transition-state theory on optB88-vdW//r²SCAN+rVV10 predicts that (2,4-dimethylpentadienyl)(ethylcyclopentadienyl)ruthenium adsorbed on a full inhibitor layer of butanethiol (bound by BuSH → C4H9S* + ½ H2; 5.7 per nm²), less one molecule per cell, on bare Ru(0001) surface (at a gas pressure of 10 Pa, in a 1.57 nm² simulation cell) (remark: not checked against measurements; with estimated vibrations) has a log10(equilibrium coverage) of the molecularly adsorbed species at 250 °C, as a fraction of sites and with reactions neglected of -7.9.
r²SCAN+rVV10 gives a free-standing (100) film of 6 cation layers cut from antipolar orthorhombic (Pbca) ZrO2 (indexed on a 10.1 × 5.3 × 5.1 Å cell, 1×2 cell, bare) (remark: not checked against measurements) a specific surface energy (mean of both faces) of 2.1 J/m^2, an E_rel (reference: bulk monoclinic P21/c) of 610.6 meV per cation, an energy of the parent bulk crystal relative to the bulk monoclinic (P21/c) phase of 21.0 meV per cation and an absolute difference in E_vac between the top and bottom surfaces of 0.00 eV.